First-principles data

## rhombohedral LiNGeO (R-3, No. 148)
r²SCAN results
hole mass (harmonic mean over directions): 1.376 m_e

## orthorhombic BiSbOTe2 (Cmc21, No. 36)
EV93 results
hole mass (harmonic mean over directions): 0.468 m_e

## monoclinic CI3F3Ge (C2/m, No. 12)
rVV10 results
hole mass (harmonic mean over directions): 1.436 m_e

## CaMg2Hg3O6 (C2/m)
GGA-PBEsol results
hole mass (harmonic mean over directions): 1.244 m_e

## chalcopyrite CuAlTe2, -3% (001) biaxial strain
r²SCAN results
hole mass (harmonic mean over directions): 0.299 m_e
energy relative to the unstrained cell: 12.23 meV/atom
mean in-plane stress, positive in tension: -2.397 GPa

## MgCdZn2O4 (R3m), +1% biaxial strain in the (11-20) plane
SCAN results
hole mass (harmonic mean over directions): 0.733 m_e

## triclinic ordered Mg0.2Cd0.4Zn0.4O (P1, No. 1), -1% (001) biaxial strain
GGA-PBEsol results
remark: doubtful: it relaxed to a cell whose proportions differ from the given one's by over 8%
hole mass (harmonic mean over directions): 0.363 m_e
energy relative to the unstrained cell: 0.639 meV/atom
mean in-plane stress, positive in tension: -0.826 GPa

## monoclinic ordered Tl2CTe2.5Se0.5 (C2, No. 5)
GGA-PBEsol results
remark: doubtful: the gap is so narrow that the bands may be inverted
hole mass (harmonic mean over directions): 0.508 m_e

## post-perovskite MgSiO3, uniaxially strained by -1.2% along [100]
HSE results
remark: doubtful
hole mass (harmonic mean over directions): 1.154 m_e

## trigonal LiCaLuF6 (P3, No. 143), uniaxially strained by +0.8% along [1-100]
SG4 results
remark: doubtful
hole mass (harmonic mean over directions): 9.041 m_e

## triclinic C14H12O8S4 (P-1, No. 2), under an applied pressure of 4.5 GPa
r2SCAN+D3(BJ) results
remark: doubtful
hole mass (harmonic mean over directions): 2.576 m_e

## NiPtO4 (P-3m1), -2% uniaxial strain along [0001]
optB88-vdW results
remark: doubtful: the gap is so narrow that the bands may be inverted
hole mass (harmonic mean over directions): 2.573 m_e

## NaNbO3 (P4mm), +1.8% shear strain between [001] and [110]
TASK results
remark: doubtful
hole mass (harmonic mean over directions): 1.619 m_e

## tetragonal Rb2SeCl4Br2 (I4/mmm, No. 139), at the lattice parameters of Rb2SCl4Br2
optPBE-vdW results
hole mass (harmonic mean over directions): 1.607 m_e

## tetragonal Rb2TeAt6 (I4/m, No. 87)
GGA-PBEsol results
remark: doubtful
hole mass (harmonic mean over directions): 0.740 m_e

## Mg2SiS4 (P-3m1), +2% uniaxial strain along [11-20], other dimensions held
SCAN+rVV10 results
hole mass (harmonic mean over directions): 1.863 m_e

## chalcopyrite CuAlS2 (I-42d), +2.25% shear strain between [100] and [001]
PBEsol+D3(BJ) results
hole mass (harmonic mean over directions): 0.739 m_e
experiment: unstrained CuAlS2 (I-42d): hole mass 1.1 m_e (single crystal, heavy holes, topmost valence band V1, from exciton translation mass 1.0-1.3, exciton reflectivity analysis)

## BaCaBiBr (R-3m), -4.5% uniaxial strain along [1-100], other dimensions held
r²SCAN results
hole mass (harmonic mean over directions): 1.205 m_e
energy relative to the unstrained cell: 12.63 meV/atom
uniaxial stress, positive in tension: -2.192 GPa

## Ca2BiNbO6 (C2/m)
mBEEF results
hole mass (harmonic mean over directions): 0.512 m_e

## tetragonal AgGaGeSe4 (I-4, No. 82)
HSE results
remark: doubtful
hole mass (harmonic mean over directions): 1.120 m_e

## LiHTe (Pmc21)
LAK results
hole mass (harmonic mean over directions): 0.636 m_e

## orthorhombic Mg2GaSbN4 (Pmc21, No. 26)
BEEF-vdW results
remark: doubtful
hole mass (harmonic mean over directions): 1.563 m_e

## calcite-type MnCO3, uniaxially strained by +2% along [0001]
r²SCAN results
remark: doubtful
hole mass (harmonic mean over directions): 3.583 m_e

## orthorhombic SeOF2 (Pca21, No. 29)
HSE06+D3 results
remark: doubtful
hole mass (harmonic mean over directions): 1.693 m_e